crystal & space group & case & theory & remark & result \\
\hline
zinc-blende carborundum & - & germanium replacing carbon ($\mathrm{Ge_{C}}$), zero net charge & r²SCAN + T-matrix and Boltzmann transport & this method missed its lab check; may not be converged in the phonon mesh & defect concentration n$_{d}$ that lowers κ$_{L}$ by 10% at 300 K 2.6e+18 cm⁻³; defect concentration n$_{d}$ that lowers κ$_{L}$ by 50% at 300 K 6.7e+19 cm⁻³ \\
ZnInGaO$_{4}$ (IGZO) & #160 & tantalum replacing indium ($\mathrm{Ta_{In}}$), ordered approximant, +2 charged defect, excl. free-carrier scattering, directional avg. & r²SCAN + T-matrix and Boltzmann transport & this method missed its lab check on dopants that give free carriers; the defect's scattering is probably a little low; the real, disordered material conducts heat much less well & defect concentration n$_{d}$ that lowers κ$_{L}$ by 10% at 300 K 3.9e+19 cm⁻³; defect concentration n$_{d}$ that lowers κ$_{L}$ by 50% at 300 K 9.7e+20 cm⁻³ \\
β-Si3N4 & P63/m & Au on Si's site, charge -3, Au relaxed off the site, no free-carrier scattering, averaged over directions & PBEsol (partly with r²SCAN force constants) + T-matrix and Boltzmann transport & the same calculation in r2SCAN missed its lab check on dopants that give free carriers; the defect's scattering is probably a little low; this method makes the pure crystal's conductivity far too high; a defect's relative effect may be much too large & defect concentration n$_{d}$ that lowers κ$_{L}$ by 10% at 300 K 1.3e+18 cm⁻³; defect concentration n$_{d}$ that lowers κ$_{L}$ by 50% at 300 K 1.8e+19 cm⁻³ \\
beta-gallia & #12 & phosphorus replacing oxygen ($\mathrm{P_{O}}$), three-coordinate oxygen site (two Ga_tet neighbors), defect charge +1, P relaxed off-center, electron–phonon scattering not included, isotropic average & HSE06 (partly with r²SCAN force constants) + T-matrix and Boltzmann transport & the same calculation in r2SCAN missed its lab check on dopants that give free carriers; the defect's scattering is probably a little low & defect concentration n$_{d}$ that lowers κ$_{L}$ by 10% at 300 K 4.3e+19 cm⁻³; defect concentration n$_{d}$ that lowers κ$_{L}$ by 50% at 300 K 9e+20 cm⁻³ \\
BN & F-43m & P on B's site, charge +2, no free-carrier scattering & HSE06 (partly with r²SCAN force constants) + T-matrix and Boltzmann transport & the same calculation in r2SCAN missed its lab check on dopants that give free carriers; the defect's scattering is probably a little low & defect concentration n$_{d}$ that lowers κ$_{L}$ by 10% at 300 K 1.1e+19 cm⁻³; defect concentration n$_{d}$ that lowers κ$_{L}$ by 50% at 300 K 1.8e+20 cm⁻³ \\
zinc-blende gallium monoarsenide & - & copper replacing gallium ($\mathrm{Cu_{Ga}}$), charge state -2, free-carrier scattering neglected & HSE06 (partly with r²SCAN force constants) + T-matrix and Boltzmann transport & the same calculation in r2SCAN missed its lab check on dopants that give free carriers; the defect's scattering is probably a little low; the change in the bonds probably reaches beyond the atoms calculated & defect concentration n$_{d}$ that lowers κ$_{L}$ by 10% at 300 K 3.2e+19 cm⁻³; defect concentration n$_{d}$ that lowers κ$_{L}$ by 50% at 300 K 5.8e+20 cm⁻³ \\
wurtzite gallium mononitride & - & nickel replacing gallium ($\mathrm{Ni_{Ga}}$), uncharged, 3 unpaired electrons per defect, mean over crystal directions & HSE06 (partly with r²SCAN force constants) + T-matrix and Boltzmann transport & the same calculation in r2SCAN missed its lab check; leaves out scattering by the defect's spin or reorientation & defect concentration n$_{d}$ that lowers κ$_{L}$ by 10% at 300 K 1.6e+20 cm⁻³ \\
C & Fd-3m & Sb on C's site, charge +1, no free-carrier scattering & r²SCAN + T-matrix and Boltzmann transport & this method missed its lab check on dopants that give free carriers & defect concentration n$_{d}$ that lowers κ$_{L}$ by 10% at 300 K 1.1e+18 cm⁻³; defect concentration n$_{d}$ that lowers κ$_{L}$ by 50% at 300 K 1.7e+19 cm⁻³ \\
cubic indium sesquioxide & - & magnesium at an interstitial site ($\mathrm{Mg_{i}}$), charge state +2, free-carrier scattering neglected & PBEsol (partly with r²SCAN force constants) + T-matrix and Boltzmann transport & the same calculation in r2SCAN missed its lab check on dopants that give free carriers; the defect's scattering is probably a little low & defect concentration n$_{d}$ that lowers κ$_{L}$ by 10% at 300 K 6e+19 cm⁻³ \\
c-boron monoarsenide & - & aluminum at an interstitial site ($\mathrm{Al_{i}}$), charge state +1, free-carrier scattering neglected & HSE06 (partly with r²SCAN force constants) + T-matrix and Boltzmann transport & the same calculation in r2SCAN missed its lab check on dopants that give free carriers; rough, as its electronic state depends on the k-points; the force constants are rough & defect concentration n$_{d}$ that lowers κ$_{L}$ by 10% at 300 K 2.7e+17 cm⁻³; defect concentration n$_{d}$ that lowers κ$_{L}$ by 50% at 300 K 2.9e+18 cm⁻³ \\
zinc-blende GeSi & F-43m & interstitial H, ordered model, charge +1, no free-carrier scattering & PBEsol (partly with r²SCAN force constants) + T-matrix and Boltzmann transport & the same calculation in r2SCAN missed its lab check on dopants that give free carriers; the real, disordered material conducts heat much less well; rough, as an atom is too loosely held to be harmonic & defect concentration n$_{d}$ that lowers κ$_{L}$ by 10% at 300 K 6.8e+18 cm⁻³; defect concentration n$_{d}$ that lowers κ$_{L}$ by 50% at 300 K 2.2e+20 cm⁻³ \\
c-elemental silicon & - & substitutional iodine dopant ($\mathrm{I_{Si}}$), charge state +1, free-carrier scattering neglected & HSE06 (partly with r²SCAN force constants) + T-matrix and Boltzmann transport & the same calculation in r2SCAN missed its lab check on dopants that give free carriers; rough, as its electronic state depends on the k-points & defect concentration n$_{d}$ that lowers κ$_{L}$ by 10% at 300 K 1.6e+18 cm⁻³; defect concentration n$_{d}$ that lowers κ$_{L}$ by 50% at 300 K 3.6e+19 cm⁻³ \\